First-principles data

NiBi6Cl (space group C2/m) by r2SCAN+rVV10 -> majority-minus-minority spin polarisation of the current 0.0 %, vF (rms) 5.17 10⁵ m/s, ħω_p (minimum over directions) 1.20 eV, ρ × λ 44.4 10⁻¹⁶ Ω m², ρ × λ (best axis) 18.4 10⁻¹⁶ Ω m², ρλ along the worst axis 161.0 10⁻¹⁶ Ω m²